{"formula": "m-zirconia", "case": "silicon replacing zirconium neighboring a missing oxygen atom, charge -1, spin 1/2, on the O site with 3 Zr at a mean 2.09 Å, about C1 symmetry, nucleus: Zr with 6 O at 2.03 to 2.20 Å, 3.45 Å from the atom with the most spin", "xc": "HSE06", "remark": "the isotropic part lacks core polarization", "axial hyperfine parameter b of ⁹¹Zr (defined by A∥ = a + 2b) [MHz]": -2.17}